When GaPdSc in No. 62 is calculated with PBEsol, the formation energy from the elements is -0.9 eV per atom. When TaZrHfS$_6$ in No. 156 is calculated with HSE06+D3(BJ) (remark: doubtful: it includes the strain energy of another functional's geometry), the formation energy from the elements is -1.6 eV per atom. When NiFeF$_6$ in No. 148 is calculated with LDA (remark: doubtful: it includes the strain energy of another functional's geometry), the formation energy from the elements is -2.1 eV per atom. We ran vdW-DF-cx on C$_{13}$H$_6$Se$_{12}$ in No. 2 (remark: doubtful: it includes the strain energy of another functional's geometry) and found that its formation energy from the elements is 0.4 eV per atom. When Al$_4$Ir$_7$CoMn$_4$ in No. 215 is calculated with r2SCAN (remark: doubtful: it includes the strain energy of another functional's geometry), the formation energy from the elements is -0.7 eV per atom. When Ti2ScN in P63/mmc is calculated with PBEsol, the formation energy from the elements is -1.0 eV per atom. When Al$_5$P$_2$AsSb$_2$ in No. 44 is calculated with PET-OMAD-S (machine-learned potential), the formation energy from the elements is -0.3 eV per atom. We ran r2SCAN+D4 on InCuSbSe$_4$ in No. 74 and found that its formation energy from the elements is -0.4 eV per atom. When CoTa$_5$Si$_2$ in No. 115 is calculated with LAK (remark: doubtful: it includes the strain energy of another functional's geometry), the formation energy from the elements is -0.2 eV per atom. When Bi$_4$As$_3$Se in No. 6 is calculated with HSE06, the formation energy from the elements is 0.0 eV per atom. When W$_3$ZrSi$_2$ in No. 42 is calculated with SOGGA11, the formation energy from the elements is -0.2 eV per atom. We ran PBEsol on V3SbRh12 in Im-3m and found that its formation energy from the elements is -0.4 eV per atom. When TaMo2Ni in R-3m is calculated with r2SCAN-L (remark: doubtful: it includes the strain energy of another functional's geometry), the formation energy from the elements is 0.3 eV per atom. We ran optB88-vdW on In$_4$Fe in No. 229 and found that its formation energy from the elements is 0.1 eV per atom. When RbCs$_3$S$_2$ in No. 115 is calculated with SCAN+rVV10, the formation energy from the elements is -1.3 eV per atom. We ran RPA@PBEsol on CoPtPdCu in F-43m (remark: doubtful: it includes the strain energy of another functional's geometry) and found that its formation energy from the elements is -0.1 eV per atom.